Relaxed structures from a DFT study of the reaction O-ZrCl3* + H2O → O-ZrCl2(OH)* + HCl (co-reactant's ligand exchange; following O-H* + ZrCl4 → O-ZrCl3* + HCl; the grafted Zr is bonded to two O and one OH of the surface) on hydroxylated monoclinic HfO2(-111), with 2.3 terminal OH and 2.3 bridging OH per nm²

They can include metastable forms, forms that only their symmetry keeps from distorting, and reference structures, such as a clean host or a free molecule. Many lattices were held, and may come from another functional. Learned potentials proposed many of the starting structures, and made any amorphous part.

A slab (3 Cl, 13 H, 36 Hf, 79 O and 1 Zr atoms), relaxed in r2SCAN+rVV10 with the first 45 atoms held:
132
Lattice="11.8704 0 0 -4.9449 11.0328 0 0 0 27.5" pbc="T T F"
H 5.751 0.775 6.004
H 0.148 4.439 6
H 6.411 8.122 6.001
O 6.536 0.742 6.556
O 0.933 4.409 6.553
O 7.196 8.091 6.554
H 7.313 2.317 6.789
H 1.708 5.995 6.787
H -3.897 9.674 6.787
O 7.827 3.063 7.194
O 2.221 6.74 7.193
O -3.384 10.418 7.194
O 10.59 0.437 7.717
O 4.985 4.115 7.717
O -0.62 7.793 7.717
O 4.18 0.523 7.891
O -1.425 4.201 7.891
O 4.84 7.878 7.891
O 1.743 1.992 8.309
Hf 9.5 2.307 8.263
O 8.008 5.67 8.308
Hf 3.895 5.984 8.263
O 2.403 9.348 8.307
Hf -1.71 9.662 8.263
Hf 6.26 0.164 8.485
O 8.253 0.694 8.528
Hf 3.756 2.563 8.468
Hf 0.655 3.841 8.484
O 2.648 4.372 8.528
Hf -1.849 6.241 8.467
Hf 6.92 7.519 8.484
O -2.957 8.05 8.527
Hf 4.416 9.918 8.467
Hf 0.508 0.409 8.787
Hf 6.774 4.087 8.787
Hf 1.168 7.764 8.787
O 5.817 2.115 9.188
O 0.213 5.793 9.187
O 6.478 9.47 9.187
O -0.555 2.245 9.378
O 5.71 5.923 9.378
O 0.105 9.6 9.378
O 8.502 3.201 9.728
O 2.897 6.879 9.728
O -2.708 10.556 9.728
O 3.716 2.774 10.448
O -1.896 6.467 10.426
O 4.354 10.141 10.437
O 6.617 0.163 10.808
O 1.025 3.828 10.787
O 7.266 7.512 10.771
O 0.201 0.302 10.94
O 6.471 3.964 10.948
O 0.87 7.667 10.941
Hf 5.488 1.983 11.316
Hf -0.105 5.659 11.286
Hf 6.133 9.342 11.308
Hf -0.264 2.29 11.526
Hf 6 5.96 11.533
O 4.217 0.411 11.606
O -1.391 4.101 11.551
O 4.876 7.762 11.591
Hf 0.393 9.655 11.569
O 9.624 1.693 11.701
Hf 8.515 3.508 11.739
O 4.029 5.344 11.695
Hf 2.905 7.163 11.742
O -1.575 9.045 11.703
Hf -2.707 10.844 11.746
Hf 8.385 0.109 12.016
Hf 2.772 3.781 12.013
Hf -2.857 7.479 11.966
O 1.777 1.789 12.345
O 8.032 5.492 12.315
O 2.427 9.155 12.354
O 1.631 5.631 12.494
O -3.984 9.299 12.488
O 7.24 1.938 12.561
O -1.062 6.68 12.828
O 4.564 2.919 12.93
O 5.174 10.325 12.871
O -0.222 2.666 13.522
O 5.999 6.246 13.555
O 0.428 9.998 13.628
O 8.833 3.606 13.877
O 3.189 7.202 13.884
O -2.439 10.843 13.908
O 2.433 3.709 14.09
O -3.191 7.334 14.059
O 3.076 11.008 14.163
Hf 1.435 1.704 14.471
Hf 7.735 5.391 14.477
Hf 2.165 9.03 14.466
Hf 7.709 1.993 14.734
O 0.01 5.122 14.726
Hf 1.989 5.633 14.794
Hf -1.119 6.897 14.787
O 6.246 8.754 14.754
Hf -3.655 9.273 14.791
Hf 4.486 3.286 14.926
O 6.521 3.763 14.858
Hf 5.151 10.564 14.913
O 0.236 0.104 14.954
Hf -1.232 3.535 15.008
Hf 5.004 7.149 15.031
O 0.907 7.496 15.032
O 9.742 1.63 15.144
Hf -0.742 10.785 15.078
O 5.692 1.33 15.284
O -1.544 8.89 15.326
O 3.253 1.678 15.367
O 4.06 5.284 15.387
O -2.333 5.363 15.556
O 3.902 8.916 15.57
O 0.41 2.739 16.068
O 6.685 6.382 16.077
O 1.196 10.05 16.216
H 0.937 3.479 16.482
H 7.206 7.111 16.509
O 1.718 5.012 16.712
O -3.889 8.686 16.71
O 7.762 1.814 16.792
H 0.995 9.363 16.87
O 4.869 10.948 17.132
H 9.303 0.75 17.213
H 2.49 4.93 17.281
H -3.143 8.764 17.313
Zr 6.144 1.025 17.355
Cl -1.203 10.904 17.643
Cl 4.93 3.181 17.679
H 4.399 10.299 17.674
Cl 2.106 10.793 19.208

A slab (3 Cl, 13 H, 36 Hf, 79 O and 1 Zr atoms), relaxed in r2SCAN+rVV10 with the first 45 atoms held:
132
Lattice="11.8704 0 0 -4.9449 11.0328 0 0 0 27.5" pbc="T T F"
H 5.751 0.775 6.004
H 0.148 4.439 6
H 6.411 8.122 6.001
O 6.536 0.742 6.556
O 0.933 4.409 6.553
O 7.196 8.091 6.554
H 7.313 2.317 6.789
H 1.708 5.995 6.787
H -3.897 9.674 6.787
O 7.827 3.063 7.194
O 2.221 6.74 7.193
O -3.384 10.418 7.194
O 10.59 0.437 7.717
O 4.985 4.115 7.717
O -0.62 7.793 7.717
O 4.18 0.523 7.891
O -1.425 4.201 7.891
O 4.84 7.878 7.891
O 1.743 1.992 8.309
Hf 9.5 2.307 8.263
O 8.008 5.67 8.308
Hf 3.895 5.984 8.263
O 2.403 9.348 8.307
Hf -1.71 9.662 8.263
Hf 6.26 0.164 8.485
O 8.253 0.694 8.528
Hf 3.756 2.563 8.468
Hf 0.655 3.841 8.484
O 2.648 4.372 8.528
Hf -1.849 6.241 8.467
Hf 6.92 7.519 8.484
O -2.957 8.05 8.527
Hf 4.416 9.918 8.467
Hf 0.508 0.409 8.787
Hf 6.774 4.087 8.787
Hf 1.168 7.764 8.787
O 5.817 2.116 9.188
O 0.213 5.793 9.187
O 6.478 9.47 9.187
O -0.556 2.245 9.378
O 5.71 5.923 9.378
O 0.104 9.6 9.378
O 8.502 3.201 9.728
O 2.897 6.879 9.728
O -2.708 10.556 9.728
O 3.712 2.775 10.447
O -1.899 6.451 10.426
O 4.352 10.126 10.431
O 6.609 0.163 10.799
O 1.02 3.829 10.799
O 7.268 7.501 10.766
O 0.2 0.304 10.939
O 6.472 3.966 10.944
O 0.868 7.664 10.938
Hf 5.481 1.991 11.314
Hf -0.103 5.656 11.287
Hf 6.148 9.328 11.282
Hf 5.997 5.953 11.536
O 4.22 0.41 11.614
Hf -0.269 2.292 11.564
O -1.387 4.096 11.573
O 4.881 7.762 11.598
Hf 0.388 9.648 11.568
O 9.615 1.686 11.688
Hf 8.522 3.503 11.746
O 4.026 5.348 11.694
Hf 2.904 7.163 11.743
O -1.576 9.044 11.694
Hf -2.708 10.851 11.743
Hf 8.361 0.116 11.98
Hf 2.768 3.785 12.018
Hf -2.851 7.478 11.958
O 1.776 1.795 12.342
O 8.034 5.478 12.324
O 2.425 9.15 12.346
O 1.63 5.64 12.504
O -3.982 9.301 12.467
O 7.237 1.95 12.552
O -1.054 6.68 12.821
O 5.186 10.343 12.826
O 4.565 2.93 12.921
O -0.269 2.593 13.575
O 5.989 6.229 13.558
O 0.426 9.977 13.629
O 8.86 3.581 13.926
O 3.19 7.221 13.906
O -2.444 10.832 13.9
O -3.193 7.34 14.032
O 2.428 3.711 14.087
O 3.056 11.001 14.099
Hf 1.425 1.695 14.467
Hf 7.735 5.385 14.472
Hf 2.165 9.037 14.469
Hf 7.705 1.964 14.731
O 6.255 8.728 14.687
O 6.526 3.755 14.85
O -0.011 5.102 14.776
Hf 1.979 5.625 14.813
Hf -1.117 6.905 14.778
Hf -3.648 9.261 14.78
Hf 5.163 10.551 14.786
Hf 4.489 3.288 14.919
O 0.236 0.075 14.975
Hf 5.009 7.154 15.028
O 0.91 7.494 15.036
Hf -1.251 3.52 15.146
Hf -0.744 10.789 15.071
O 9.715 1.521 15.191
O 5.7 1.316 15.27
O 3.267 1.674 15.337
O -1.548 8.888 15.327
O 4.058 5.286 15.378
O -2.358 5.435 15.557
O 3.936 8.999 15.565
O 0.494 2.706 16.06
O 6.682 6.38 16.076
O 1.2 10.051 16.236
H 0.995 3.431 16.517
H 7.206 7.118 16.496
O 1.739 5.032 16.737
O 7.961 8.666 16.696
O 7.718 1.863 16.809
H 0.992 9.353 16.876
H 9.05 2.673 17.237
O 9.784 3.36 17.205
H 2.521 4.958 17.294
H -3.173 8.753 17.31
Zr 6.119 1.019 17.375
H 9.385 4.201 17.467
Cl -1.237 10.911 17.616
Cl 4.895 3.18 17.661
Cl 1.911 10.974 19.372

A slab (2 Cl, 12 H, 36 Hf, 79 O and 1 Zr atoms), relaxed in r2SCAN+rVV10 with the first 45 atoms held:
130
Lattice="11.8704 0 0 -4.9449 11.0328 0 0 0 27.5" pbc="T T F"
H 5.751 0.775 6.004
H 0.148 4.439 6
H 6.411 8.122 6.001
O 6.536 0.742 6.556
O 0.933 4.409 6.553
O 7.196 8.091 6.554
H 7.313 2.317 6.789
H 1.708 5.995 6.787
H -3.897 9.674 6.787
O 7.827 3.063 7.194
O 2.221 6.74 7.193
O -3.384 10.418 7.194
O 10.59 0.437 7.717
O 4.985 4.115 7.717
O -0.62 7.793 7.717
O 4.18 0.523 7.891
O -1.425 4.201 7.891
O 4.84 7.878 7.891
O 1.743 1.992 8.309
Hf 9.5 2.307 8.263
O 8.008 5.67 8.308
Hf 3.895 5.984 8.263
O 2.403 9.348 8.307
Hf -1.71 9.662 8.263
Hf 6.26 0.164 8.485
O 8.253 0.694 8.528
Hf 3.756 2.563 8.468
Hf 0.655 3.841 8.484
O 2.648 4.372 8.528
Hf -1.849 6.241 8.467
Hf 6.92 7.519 8.484
O -2.957 8.05 8.527
Hf 4.416 9.918 8.467
Hf 0.508 0.409 8.787
Hf 6.774 4.087 8.787
Hf 1.168 7.764 8.787
O 5.817 2.115 9.188
O 0.213 5.793 9.187
O 6.478 9.47 9.187
O -0.555 2.245 9.378
O 5.71 5.923 9.378
O 0.105 9.6 9.378
O 8.502 3.201 9.728
O 2.897 6.879 9.728
O -2.708 10.556 9.728
O 3.709 2.772 10.446
O -1.896 6.46 10.429
O 4.357 10.133 10.433
O 6.608 0.158 10.798
O 1.022 3.831 10.791
O 7.271 7.504 10.77
O 0.2 0.301 10.935
O 6.469 3.969 10.945
O 0.87 7.664 10.942
Hf 5.482 1.986 11.316
Hf -0.104 5.658 11.289
Hf 6.147 9.332 11.286
Hf -0.269 2.291 11.527
Hf 6.001 5.957 11.54
O 4.219 0.407 11.622
O -1.389 4.099 11.565
O 4.883 7.765 11.597
Hf 0.391 9.646 11.579
O 9.621 1.689 11.687
Hf 8.511 3.501 11.745
O 4.029 5.349 11.697
Hf 2.907 7.167 11.742
O -1.577 9.041 11.699
Hf -2.704 10.845 11.746
Hf 8.359 0.123 11.988
Hf 2.771 3.786 12.014
Hf -2.851 7.473 11.971
O 1.764 1.791 12.342
O 8.034 5.481 12.329
O 2.44 9.156 12.343
O 7.232 1.945 12.535
O 1.635 5.639 12.5
O -3.98 9.297 12.481
O -1.054 6.68 12.833
O 5.193 10.353 12.837
O 4.55 2.923 12.921
O -0.261 2.628 13.538
O 5.998 6.244 13.561
O 0.434 9.95 13.632
O 8.833 3.568 13.899
O 3.194 7.224 13.903
O -2.444 10.846 13.908
O 2.421 3.702 14.084
O -3.184 7.327 14.062
O 3.074 11.014 14.112
Hf 1.422 1.699 14.463
Hf 7.734 5.375 14.486
Hf 2.167 9.037 14.467
O 0.002 5.099 14.741
O 6.259 8.745 14.709
Hf 7.68 1.971 14.774
Hf 1.987 5.628 14.801
Hf -1.115 6.888 14.795
Hf -3.641 9.265 14.784
Hf 5.16 10.566 14.8
Hf 4.479 3.271 14.922
O 6.509 3.77 14.86
O 0.236 0.092 14.978
Hf -1.245 3.505 15.038
Hf 5.012 7.16 15.032
O 0.914 7.484 15.044
Hf -0.738 10.807 15.088
O 5.668 1.332 15.189
O 9.735 1.567 15.237
O -1.547 8.885 15.348
O 3.208 1.684 15.397
O 4.06 5.285 15.374
O -2.338 5.352 15.562
O 3.942 9.002 15.564
O 0.42 2.726 16.077
O 6.684 6.388 16.08
O 1.221 10.029 16.225
H 0.947 3.475 16.476
H 7.203 7.117 16.511
O 1.726 4.993 16.715
O -3.897 8.71 16.714
O 7.652 1.816 16.779
H 0.976 9.326 16.847
O 4.089 0.02 17.197
H 2.503 4.912 17.277
H -3.127 8.723 17.292
H 3.384 0.637 17.432
Zr 6.089 0.95 17.388
Cl 4.814 3.102 17.676
Cl 1.747 10.936 19.444

A slab (2 Cl, 12 H, 36 Hf, 79 O and 1 Zr atoms), relaxed in r2SCAN+rVV10 with the first 45 atoms held:
130
Lattice="11.8704 0 0 -4.9449 11.0328 0 0 0 27.5" pbc="T T F"
H 5.751 0.775 6.004
H 0.148 4.439 6
H 6.411 8.122 6.001
O 6.536 0.742 6.556
O 0.933 4.409 6.553
O 7.196 8.091 6.554
H 7.313 2.317 6.789
H 1.708 5.995 6.787
H -3.897 9.674 6.787
O 7.827 3.063 7.194
O 2.221 6.74 7.193
O -3.384 10.418 7.194
O 10.59 0.437 7.717
O 4.985 4.115 7.717
O -0.62 7.793 7.717
O 4.18 0.523 7.891
O -1.425 4.201 7.891
O 4.84 7.878 7.891
O 1.743 1.992 8.309
Hf 9.5 2.307 8.263
O 8.008 5.67 8.308
Hf 3.895 5.984 8.263
O 2.403 9.348 8.307
Hf -1.71 9.662 8.263
Hf 6.26 0.164 8.485
O 8.253 0.694 8.528
Hf 3.756 2.563 8.468
Hf 0.655 3.841 8.484
O 2.648 4.372 8.528
Hf -1.849 6.241 8.467
Hf 6.92 7.519 8.484
O -2.957 8.05 8.527
Hf 4.416 9.918 8.467
Hf 0.508 0.409 8.787
Hf 6.774 4.087 8.787
Hf 1.168 7.764 8.787
O 5.817 2.115 9.188
O 0.213 5.793 9.187
O 6.478 9.47 9.187
O -0.555 2.245 9.378
O 5.71 5.923 9.378
O 0.105 9.6 9.378
O 8.502 3.201 9.728
O 2.897 6.879 9.728
O -2.708 10.556 9.728
O 3.707 2.769 10.446
O -1.897 6.459 10.429
O 4.357 10.133 10.433
O 6.607 0.16 10.797
O 1.021 3.829 10.792
O 7.271 7.503 10.77
O 0.202 0.301 10.936
O 6.47 3.969 10.944
O 0.87 7.665 10.941
Hf 5.483 1.987 11.315
Hf -0.105 5.658 11.289
Hf 6.147 9.331 11.286
Hf -0.267 2.289 11.53
Hf 6.001 5.956 11.538
O 4.219 0.408 11.627
O -1.388 4.098 11.57
O 4.883 7.765 11.598
Hf 0.39 9.647 11.578
O 9.621 1.69 11.685
Hf 8.511 3.499 11.747
O 4.028 5.35 11.694
Hf 2.906 7.169 11.741
O -1.578 9.04 11.697
Hf -2.705 10.843 11.748
Hf 8.359 0.124 11.986
Hf 2.771 3.786 12.013
Hf -2.852 7.473 11.971
O 1.767 1.787 12.349
O 8.037 5.479 12.331
O 2.437 9.161 12.34
O 7.23 1.944 12.54
O 1.634 5.641 12.497
O -3.981 9.294 12.481
O -1.054 6.683 12.833
O 5.195 10.357 12.835
O 4.555 2.932 12.915
O -0.26 2.62 13.541
O 5.999 6.237 13.558
O 0.426 9.945 13.636
O 8.836 3.562 13.902
O 3.193 7.227 13.898
O -2.45 10.828 13.913
O 2.417 3.708 14.081
O -3.18 7.329 14.063
O 3.078 11.018 14.108
Hf 1.429 1.695 14.473
Hf 7.733 5.372 14.486
Hf 2.169 9.042 14.465
O -0.001 5.1 14.736
O 6.259 8.742 14.692
Hf 7.69 1.967 14.785
Hf 1.984 5.633 14.797
Hf -1.115 6.887 14.795
Hf -3.648 9.261 14.79
Hf 5.162 10.564 14.798
Hf 4.475 3.287 14.913
O 6.513 3.761 14.854
O 0.236 0.087 14.986
Hf -1.241 3.504 15.038
Hf 5.011 7.16 15.024
O 0.912 7.486 15.04
Hf -0.747 10.794 15.091
O 5.667 1.327 15.226
O 9.734 1.565 15.248
O 3.237 1.687 15.353
O 4.053 5.293 15.365
O -1.555 8.88 15.388
O -2.338 5.351 15.562
O 3.951 8.998 15.56
O 0.424 2.728 16.075
O 6.677 6.381 16.073
O 1.297 10.048 16.209
H 0.952 3.474 16.481
H 7.193 7.117 16.502
O 1.722 5.003 16.713
O 7.933 8.675 16.713
O 7.649 1.828 16.8
H 1.179 9.362 16.882
O 4.032 0.024 17.173
H 2.498 4.911 17.274
H -3.186 8.674 17.312
Zr 6.033 1.032 17.364
Cl 4.813 3.192 17.653
H -0.936 10.29 17.755
Cl 1.504 10.811 19.375

A slab (2 Cl, 12 H, 36 Hf, 79 O and 1 Zr atoms), relaxed in r2SCAN+rVV10 with the first 45 atoms held:
130
Lattice="11.8704 0 0 -4.9449 11.0328 0 0 0 27.5" pbc="T T F"
H 5.751 0.775 6.004
H 0.148 4.439 6
H 6.411 8.122 6.001
O 6.536 0.742 6.556
O 0.933 4.409 6.553
O 7.196 8.091 6.554
H 7.313 2.317 6.789
H 1.708 5.995 6.787
H -3.897 9.674 6.787
O 7.827 3.063 7.194
O 2.221 6.74 7.193
O -3.384 10.418 7.194
O 10.59 0.437 7.717
O 4.985 4.115 7.717
O -0.62 7.793 7.717
O 4.18 0.523 7.891
O -1.425 4.201 7.891
O 4.84 7.878 7.891
O 1.743 1.992 8.309
Hf 9.5 2.307 8.263
O 8.008 5.67 8.308
Hf 3.895 5.984 8.263
O 2.403 9.348 8.307
Hf -1.71 9.662 8.263
Hf 6.26 0.164 8.485
O 8.253 0.694 8.528
Hf 3.756 2.563 8.468
Hf 0.655 3.841 8.484
O 2.648 4.372 8.528
Hf -1.849 6.241 8.467
Hf 6.92 7.519 8.484
O -2.957 8.05 8.527
Hf 4.416 9.918 8.467
Hf 0.508 0.409 8.787
Hf 6.774 4.087 8.787
Hf 1.168 7.764 8.787
O 5.817 2.115 9.188
O 0.213 5.793 9.187
O 6.478 9.47 9.187
O -0.555 2.245 9.378
O 5.71 5.923 9.378
O 0.105 9.6 9.378
O 8.502 3.201 9.728
O 2.897 6.879 9.728
O -2.708 10.556 9.728
O 3.709 2.774 10.446
O -1.897 6.465 10.431
O 4.357 10.131 10.432
O 6.607 0.157 10.796
O 1.022 3.833 10.791
O 7.274 7.504 10.772
O 0.201 0.3 10.936
O 6.47 3.97 10.945
O 0.869 7.663 10.943
Hf 5.481 1.985 11.316
Hf -0.106 5.66 11.29
Hf 6.15 9.33 11.284
Hf -0.267 2.292 11.527
Hf 6.002 5.957 11.539
O 4.218 0.407 11.619
O -1.389 4.098 11.562
O 4.884 7.764 11.596
Hf 0.39 9.646 11.58
O 9.622 1.687 11.686
Hf 8.512 3.499 11.743
O 4.031 5.349 11.698
Hf 2.907 7.166 11.742
O -1.578 9.041 11.705
Hf -2.705 10.844 11.748
Hf 8.357 0.121 11.983
Hf 2.771 3.786 12.014
Hf -2.852 7.474 11.981
O 1.765 1.793 12.34
O 8.037 5.48 12.33
O 2.441 9.154 12.341
O 7.232 1.944 12.531
O 1.635 5.64 12.502
O -3.982 9.298 12.487
O -1.061 6.674 12.839
O 5.193 10.348 12.83
O 4.55 2.922 12.922
O -0.258 2.63 13.537
O 6.003 6.244 13.562
O 0.444 9.963 13.629
O 8.836 3.564 13.895
O 3.2 7.224 13.902
O -2.448 10.858 13.912
O 2.424 3.702 14.085
O -3.196 7.324 14.08
O 3.077 11.015 14.106
Hf 1.426 1.701 14.464
Hf 7.742 5.366 14.478
Hf 2.167 9.038 14.466
O 0.007 5.095 14.748
O 6.26 8.747 14.73
Hf 7.68 1.97 14.771
Hf 1.989 5.627 14.803
Hf -1.115 6.885 14.801
Hf -3.628 9.274 14.8
Hf 5.157 10.568 14.786
Hf 4.481 3.268 14.924
O 6.51 3.769 14.858
O 0.23 0.096 14.973
Hf -1.243 3.502 15.041
Hf 5.011 7.161 15.022
O 0.919 7.481 15.04
Hf -0.736 10.805 15.09
O 5.67 1.334 15.188
O 9.737 1.565 15.235
O -1.533 8.877 15.294
O 3.211 1.685 15.403
O 4.065 5.287 15.377
O -2.339 5.341 15.562
O 3.943 9.004 15.565
O 0.42 2.721 16.081
O 6.691 6.381 16.088
O 1.233 10.029 16.219
H 0.949 3.471 16.479
H 7.242 7.054 16.539
O 1.733 4.987 16.716
O 7.657 1.818 16.775
O -3.771 8.912 16.768
H 0.974 9.333 16.843
O 4.119 0 17.193
H 2.512 4.903 17.276
H 7.4 9.222 17.348
Zr 6.093 0.951 17.388
H 3.371 0.54 17.475
Cl 4.822 3.103 17.679
Cl 1.782 10.942 19.438

A slab (2 Cl, 12 H, 36 Hf, 79 O and 1 Zr atoms), relaxed in r2SCAN+rVV10 with the first 45 atoms held:
130
Lattice="11.8704 0 0 -4.9449 11.0328 0 0 0 27.5" pbc="T T F"
H 5.751 0.775 6.004
H 0.148 4.439 6
H 6.411 8.122 6.001
O 6.536 0.742 6.556
O 0.933 4.409 6.553
O 7.196 8.091 6.554
H 7.313 2.317 6.789
H 1.708 5.995 6.787
H -3.897 9.674 6.787
O 7.827 3.063 7.194
O 2.221 6.74 7.193
O -3.384 10.418 7.194
O 10.59 0.437 7.717
O 4.985 4.115 7.717
O -0.62 7.793 7.717
O 4.18 0.523 7.891
O -1.425 4.201 7.891
O 4.84 7.878 7.891
O 1.743 1.992 8.309
Hf 9.5 2.307 8.263
O 8.008 5.67 8.308
Hf 3.895 5.984 8.263
O 2.403 9.348 8.307
Hf -1.71 9.662 8.263
Hf 6.26 0.164 8.485
O 8.253 0.694 8.528
Hf 3.756 2.563 8.468
Hf 0.655 3.841 8.484
O 2.648 4.372 8.528
Hf -1.849 6.241 8.467
Hf 6.92 7.519 8.484
O -2.957 8.05 8.527
Hf 4.416 9.918 8.467
Hf 0.508 0.409 8.787
Hf 6.774 4.087 8.787
Hf 1.168 7.764 8.787
O 5.817 2.115 9.188
O 0.213 5.793 9.187
O 6.478 9.47 9.187
O -0.555 2.245 9.378
O 5.71 5.923 9.378
O 0.105 9.6 9.378
O 8.502 3.201 9.728
O 2.897 6.879 9.728
O -2.708 10.556 9.728
O 3.709 2.776 10.446
O -1.895 6.461 10.428
O 4.355 10.133 10.433
O 6.609 0.158 10.796
O 1.024 3.831 10.793
O 7.271 7.504 10.769
O 0.201 0.301 10.936
O 6.469 3.969 10.944
O 0.871 7.665 10.942
Hf 5.482 1.988 11.316
Hf -0.103 5.657 11.289
Hf 6.147 9.331 11.285
Hf -0.266 2.291 11.53
Hf 6 5.956 11.539
O 4.218 0.408 11.612
O -1.388 4.098 11.563
O 4.881 7.766 11.595
Hf 0.39 9.649 11.574
O 9.622 1.689 11.688
Hf 8.512 3.501 11.745
O 4.028 5.352 11.7
Hf 2.906 7.17 11.744
O -1.575 9.041 11.703
Hf -2.704 10.846 11.746
Hf 8.358 0.124 11.987
Hf 2.774 3.785 12.018
Hf -2.851 7.473 11.97
O 1.769 1.79 12.346
O 8.035 5.48 12.327
O 2.429 9.16 12.351
O 7.232 1.944 12.536
O 1.636 5.641 12.503
O -3.98 9.297 12.479
O -1.055 6.676 12.831
O 5.189 10.351 12.834
O 4.553 2.923 12.92
O -0.25 2.633 13.538
O 6 6.248 13.558
O 0.431 9.982 13.633
O 8.84 3.567 13.897
O 3.194 7.237 13.904
O -2.438 10.842 13.905
O 2.424 3.706 14.089
O -3.187 7.324 14.059
O 3.073 11.018 14.115
Hf 1.434 1.7 14.472
Hf 7.736 5.376 14.483
Hf 2.167 9.048 14.475
O 0.007 5.102 14.744
O 6.259 8.747 14.703
Hf 7.689 1.974 14.775
O 6.513 3.768 14.839
Hf 1.99 5.634 14.799
Hf -1.116 6.886 14.791
Hf -3.638 9.265 14.784
Hf 5.165 10.568 14.796
Hf 4.485 3.28 14.926
O 0.241 0.091 14.969
Hf -1.238 3.506 15.037
Hf 5.015 7.164 15.027
O 0.913 7.495 15.044
Hf -0.736 10.804 15.082
O 5.669 1.335 15.239
O 9.745 1.565 15.223
O -1.538 8.88 15.315
O 3.24 1.678 15.369
O 4.059 5.297 15.366
O -2.336 5.35 15.559
O 3.94 9.009 15.571
O 0.424 2.727 16.077
O 6.685 6.387 16.076
O 1.204 10.06 16.244
H 0.953 3.471 16.482
H 7.209 7.114 16.507
O 1.734 5.002 16.716
O 7.971 8.69 16.704
O 7.699 1.863 16.783
H 0.95 9.353 16.856
H 2.52 4.897 17.263
H -3.155 8.776 17.309
Zr 6.127 1.032 17.419
Cl 4.858 3.202 17.639
Cl -1.245 10.877 17.618
O 6.613 0.324 19.14
H 1.799 10.882 19.959
